bare W(110) versus amorphous Al2O3 with 7.2 OH per nm², initial uptake of tetrakis(dimethylamido)hafnium after the inhibitor acetic acid (100 Pa; a layer with a one-molecule gap in each cell wherever it stays), precursor at 10 Pa / transition-state theory on r²SCAN+rVV10 (no better than guessing on published processes) (remark: this method missed its lab check on sticking probabilities; first steps on ideal surfaces, not a film's selectivity; one patch of a glass that a learned potential made; the limits are for a further step that takes 1 s or no time; the slab has a lower form; this approach missed its lab check on selectivity; uptake on Al2O3 may be too low; uptake on W(110) is rough) / lower limit of log10 of the uptake-rate ratio W(110)/Al2O3 at 350 °C: -7.0 / log10(uptake rate on W(110) / uptake rate on Al2O3) at 350 °C, upper limit: -5.2